Calculated properties

DyGaSn in Cmcm, (1 5 1) facet by r2SCAN -> E_vac − EF 3.82 eV
Ga8Ge in Fmmm, (0 1 0) facet by r2SCAN -> E_vac − EF 4.04 eV
Zr2CS MAX phase in P6_3/mmc, (10-12) facet by r2SCAN -> E_vac − EF 3.23 eV
Li2PdGa in F-43m, (1 1 0) facet by r2SCAN -> E_vac − EF 3.77 eV
Sr3La3Bi2Se4 in P-3m1, (01-14) facet by r2SCAN+rVV10 -> E_vac − EF 2.68 eV
ZnSc8Hf6N15 in C2/m, (133) surface by PBEsol -> E_vac − EF 2.38 eV
Dy2IrAu in Fm-3m, (2 1 1) facet by r2SCAN -> E_vac − EF 3.23 eV
Y4ZrIr2 in C2/c, (1 0 0) facet by r2SCAN -> E_vac − EF 2.79 eV